Simulation summary

Crystal	Space group	Theory	Result
C5H9LuN2O8	C2221	r2SCAN with spin–orbit coupling	spin splitting of the valence band 10 meV; VB spin-splitting coefficient α 0.06 eV Å; conduction band spin-splitting energy 0.00 meV
C₈H₇NO₃S	P2₁/m	r2SCAN+rVV10	mean Bader atomic volume of carbon 9.9 Å3; mean Bader atomic volume of hydrogen 6.3 Å3; mean Bader atomic volume of oxygen 18.9 Å3; mean Bader atomic volume of nitrogen 10.9 Å3; mean Bader atomic volume of sulfur 5.9 Å3
La₂CoNi	P2₁/m	r2SCAN	per-atom electron population of the occupied Ni(3d) states 8.8; occupied Ni 3d band center relative to the Fermi level -1.97 eV
YScCr₂B₈	P2/m	r2SCAN	g(E_F) 0.041 per eV per atom
Fe₂Ni₃	Fdd2	r2SCAN	g(E_F) 0.60 per eV per atom
Ag₂Au₂Sb	P4/mbm	r2SCAN	Bader partial charge averaged over Ag sites 0.21 e; Bader partial charge averaged over Au sites -0.37 e; Bader partial charge averaged over Sb sites 0.32 e
Ba₂Ca₂As₂O	I4/mmm	r2SCAN+rVV10 shifted to the HSE06 gap	ordinary refractive index at 589 nm 2.94; n_c(589 nm) 2.93
AlTi₃N₂ MAX phase	-	r2SCAN	N quadrupolar coupling magnitude 0.087 MHz; highest pure quadrupole resonance frequency of nitrogen 0.065 MHz
TlIn2GaF6	R-3	r2SCAN	E_form -2.29 eV atom⁻¹
ScNbO₄	C2/c	r2SCAN	splitting of the top two valence bands 0.10 eV
K₄AuBi	C2/c	r2SCAN	per-atom electron population of the occupied Bi(6p) states 4.6; mean energy of the filled bismuth 6p states measured from the valence band edge -0.46 eV
Ca12PdZn6	Im-3	r2SCAN	E_form -0.17 eV atom⁻¹
DyRh₃B₂	P6/mmm	r2SCAN	Bader partial charge averaged over Dy sites 1.65 e; Bader partial charge averaged over Rh sites -0.49 e; Bader partial charge averaged over B sites -0.10 e
Mn₅AuS₈	F4̄3m	r2SCAN	logarithmic volume derivative of the magnetic moment 0.62; bulk modulus of elasticity 77.0 GPa
Gd₂Rh₂Cd	Immm	r2SCAN	m(Gd) 7.11 μ_B; m(Rh) -0.09 μ_B
MnCoP2	Pmc21	HSE06	theoretical E_g 0.00 eV